interstitial O in the near-interface region of the Al2O3/Ga-terminated GaAs(001) system, 2.4 Å into the GaAs from interface 2, the lower cation-terminated (001) face of GaAs against Al2O3, bonded to 1 As + 1 Ga at charge 0, bonded to 4 Ga at charge -2 by TASK (remark: one site in one model; one charge is only metastable; its depth differs with its charge; the same calculation in HSE06 missed its lab check) → thermodynamic charge transition level ε(0/-1) referenced to the GaAs valence band maximum 2.93 eV
As vacancy near the pseudomorphic Al0.25Ga0.75As/GaAs(001) interface, 0.7 Å into the GaAs from interface 1, at a site bonded to 4 Ga by HISS (remark: one site in one model; the same calculation in HSE06 missed its lab check) → thermodynamic charge transition level ε(+3/+1) referenced to the GaAs valence band maximum 0.16 eV, thermodynamic charge transition level ε(+1/-1) referenced to the GaAs valence band maximum 0.96 eV